Calculated properties

At the optB88-vdW//rev-vdW-DF2 level, SiH₃Cl(a) → SiH₂Cl(a) + H(a) on Si-terminated t-MoSi₂(112) predosed to a coverage of 14.5 F atoms/nm² (lateral cell area: 1.24 nm²) (remark: the same calculation in rev-vdW-DF2 missed its lab check on clean surfaces' barriers; the layer has a lower arrangement that the search missed; the surface itself rearranges; the layer rearranges into a higher form than its reference, and a lower one may exist; may include a further rebuilding of the surface) shows an energy of the transition state relative to the gas-phase reactant of 0.98 eV.

According to RPBE//rev-vdW-DF2, the reaction SiH2Cl2* → SiHCl2* + H* on Rh(211) (remark: it probably has a faster way to split; the saddle is mainly another motion than the bond's breaking; further bonds break past the saddle) has an energy of the transition state relative to the gas-phase reactant of 0.39 eV.